Calculated properties

Calculations on tungsten substituted for niobium at the 180° domain wall on the (11-20) plane of LiNbO3 (space group R3c) (Y-type wall, q = +1, defect at (0.5, 0.5, 0.5) in the rhombohedral cell of the paraelectric parent, 82 Å² of wall per defect) with LDA on r²SCAN+rVV10 geometries (remark: not checked against measurements; uncorrected for its images' field, which can attract the wall) yield an Eb to the domain wall (positive if attractive) of 0.027 eV and an absolute energy difference between the two domains of 0.006 eV.

With r²SCAN on r²SCAN+rVV10 geometries, we obtain for Mg substituting for Hf paired with an O vacancy at the 180° domain wall on (010) in polar orthorhombic (Pca2₁) Hf0.5Zr0.5O2 (with the tetragonal pattern reversed and the polar layers in register, which is locally Pbca, cations ordered in planes that alternate along c, charge 0, defect at (0, 0, 0) and (0.25, -0.25, 0.25) of the non-polar parent's cell, 3-fold O site, one defect per 53 Å² of wall) (remark: not checked against measurements) an Eb to the domain wall (positive if attractive) of 0.037 eV and an absolute energy difference between the two domains of 0.000 eV.

With HSE06 on r²SCAN+rVV10 geometries, we obtain for Si in place of Al at the 180° domain wall on (10-10) in wurtzite AlN (the zigzag inversion boundary IDB*, charge +1, one defect per 185 Å² of wall) (remark: not checked against measurements; uncorrected for its images' field, which can attract the wall) an Eb to the domain wall (positive if attractive) of 0.097 eV and an absolute energy difference between the two domains of 0.000 eV.

With LDA on r²SCAN+rVV10 geometries, we obtain for a hydrogen ion (proton) bound to O at the 180° ferroelectric domain wall on (110) in polar orthorhombic (Pca2₁) HfO2 (with the tetragonal pattern reversed and the polar layers in register, charge +1, defect at (0.25, 0.75, 0.25) of the non-polar parent's cell, 3-fold O site, one defect per 73 Å² of wall) (remark: not checked against measurements; uncorrected for its images' field, which can attract the wall) an Eb to the domain wall (positive if attractive) of 0.165 eV and an absolute energy difference between the two domains of 0.001 eV.

With r²SCAN on r²SCAN+rVV10 geometries, we obtain for V_O at the 180° (100) DW in polar o-phase HfO2 (Pca2_1) (with the tetragonal pattern reversed and the polar layers in register, charge +2, defect at (0.25, 0.75, 0.25) of the non-polar parent's cell, 3-fold O site, one defect per 51 Å² of wall) (remark: not checked against measurements; the wall slides freely from some places; the wall is held partway through a step, so it depends on the defects' spacing; uncorrected for its images' field, which can attract the wall) an Eb to the domain wall (positive if attractive) of 1.209 eV.

With HSE06 on r²SCAN+rVV10 geometries, we obtain for N impurity replacing O at the 180° DW on (010) in the polar o-phase (Pca2_1) of HfO2 (with the tetragonal pattern reversed and the polar layers in register, which is locally Pbca, at +1% biaxial strain across the polar axis, charge -1, defect at (0.25, 0.75, 0.25) of the non-polar parent's cell, 3-fold O site, one defect per 53 Å² of wall) (remark: not checked against measurements; uncorrected for its images' field, which can attract the wall) an Eb to the domain wall (positive if attractive) of 0.076 eV and an absolute energy difference between the two domains of 0.001 eV.

Calculations on a proton bound to O at the 180° domain wall on (010) in polar orthorhombic (Pca21) ZrO2 (with the tetragonal pattern reversed and the polar layers in register, which is locally Pbca, charge +1, defect at (0.25, 0.75, 0.25) of the non-polar parent's cell, 3-fold O site, one defect per 54 Å² of wall) with r²SCAN+rVV10 (remark: not checked against measurements; uncorrected for its images' field, which can attract the wall) yield an Eb to the domain wall (positive if attractive) of 0.017 eV and an absolute energy difference between the two domains of 0.001 eV.

Calculations on substitutional F on the O site at the (101)-oriented head-to-tail 90° domain wall of tetragonal PbTiO3 (charge: +1, defect position (nonpolar parent cell): (0.5, 0, 0.5), domain-wall area per defect: 89 Å²) with PBEsol on r²SCAN+rVV10 geometries (remark: not checked against measurements; the periodic cell distorts the wall's potential step; uncorrected for its images' field, which can attract the wall) yield an Eb to the domain wall (positive if attractive) of 0.066 eV and an absolute energy difference between the two domains of 0.001 eV.